formula, space group, case, method, remark, result
"silicon (100) surface, 2×1 dimer reconstruction, with one chlorine atom on each dimer atom", -, "MoO2Cl2 adsorbed, 1.18 nm² cell", optB88-vdW//r2SCAN+rVV10, not checked against measurements, molecular adsorption energy (negative if bound) -0.39 eV
zinc-blende GeSi, F4̄3m, "point defect Be_Ge, ordered model, charge -2", r2SCAN, -, on-site force constant of Be (in any direction) 9.7 eV/Å²
(1̄11)-oriented monoclinic HfO₂ after surface hydroxylation (2.3 × 10¹⁴ terminal and 2.3 × 10¹⁴ bridging OH groups/cm²), -, "Si atom (in C2H7OSi; bonded to O and 2 C, and to O of the surface) of the adsorbed product of the step O-SiMe2(NMe2)* + H2O → O-SiMe2(OH)* + HNMe2 (earlier: SiMe2(NMe2)2 binds at O-H and loses NMe2 as HNMe2), coverage 0.76 per nm²", r2SCAN on r2SCAN+rVV10 geometries, the product may have lower forms, "Bader charge of Si (ground state) 2.99 e; Bader charge of Si (with the core hole, counting its charge) 2.55 e; adsorbate's gain of Bader electrons with the core hole (which overstates the charge transfer) 0.31"
the second intermediate in the aqueous cleavage of the Si-Si bond of Si(OH)3-SiH3 (a cluster model of silicon) by F⁻, -, "4 further explicit waters, etchant at 1 mol/L, associative path; at this point: with the bond broken and a new group on the center", B3LYP-D4/C-PCM, -, Si-Si distance (bond to the leaving group) 4.326 Å; Si-F distance (new bond) 1.612 Å; angle between the new bond and the bond to the leaving group 145 degrees
"bare α-quartz SiO2(0001), closed by siloxane bridges", -, "etch step (*O)4Si + HF(g) → (*O)3SiF + *OH (HF breaking the Si-O back bond), 1.44 nm² cell", RPBE//r2SCAN+rVV10, r2SCAN+rVV10 missed its lab check on barriers; a higher saddle may lie on the way, activation barrier (from the adsorbed state) 2.30 eV; transition-state energy (relative to the separated reactants) 2.26 eV; reverse barrier (from an intermediate) 0.55 eV
a-SiC:H with 42 at.% H (modeled as Si₄₀C₄₄H₆₀), -, "reaction Si-CH3 + HF → Si-F + CH4 of one molecule with one Si-CH3 bond, lowest found in a search over such bonds", r2SCAN+rVV10, "barely checked against measurements; the glass is a bond-switching model; probably about 0.2 eV too low, to judge by coupled cluster on molecules", transition-state energy (relative to the free gas and the empty glass) 1.10 eV
W substituting for one Co atom at a depth of 4.3 Å in Co/Si-terminated CoSi(100), -, -, rev-vdW-DF2, this method missed its lab check on pure metals; the clean slab may be magnetic, "substitution energy (W taken from solid W, Co returned to ferromagnetic solid Co) 2.44 eV"
unsupported 8-cation-layer (101) slab cleaved from ferroelectric o-ZrO₂ (Pca21), -, "polar axis c, with 3 × (O replaced by NH) on each face per 37 Å² cell, faces named by its polarization as cut", r2SCAN on r2SCAN+rVV10 geometries, "not checked against measurements; the film left that phase as it relaxed, and what it became depends on the search; sensitive to the arrangement of H", vacuum level at the polarization's positive face minus that at its negative face 0.00 eV